Computed values

At the HSE06 hybrid DFT level, a threefold-coordinated Si atom (two Si neighbors, one Ge neighbor, one dangling bond) near the interface of nitrided SiO2 on Si0.75Ge0.25(110) strained to the in-plane lattice constant of Si (located in Si0.75Ge0.25, interface 2 at a distance of 1.0 Å) (remark: one site in one model; this method failed its lab check on Si and SiC) shows a vertical level above valence band of Si0.75Ge0.25 (charge 0 to -1) of 1.01 eV, a relaxation energy after the vertical transition (charge 0 to -1) of 0.37 eV, a vertical level above valence band of Si0.75Ge0.25 (charge -1 to 0) of 0.24 eV, a relaxation energy after the vertical transition (charge -1 to 0) of 0.41 eV and a mass-weighted displacement ΔQ between the charge states (0/-1) of 3.0 amu^½ Å.